Computed values

With r2SCAN meta-GGA, we obtain for La3CuO (space group Cmcm) a ħω_p of 1.97 eV, a Fermi velocity vF (rms) of 2.42 ×10⁵ m/s, an electrical resistivity times electron MFP of 33.7 ×10⁻¹⁶ Ω m², a smallest principal plasma frequency of 1.62 eV, a largest principal value of ωp of 2.32 eV and a resistivity–mean free path product along the best axis of 24.4 ×10⁻¹⁶ Ω m².
With r2SCAN with spin–orbit coupling, we obtain for triclinic MnN2S2 (space group P-1, triclinic) an orbital moment of Mn with magnetisation in the [1 −0.01 0] direction of 0.003 Bohr magnetons and an orbital moment of Mn with magnetisation in the [0.02 1 −0.01] direction of 0.003 Bohr magnetons.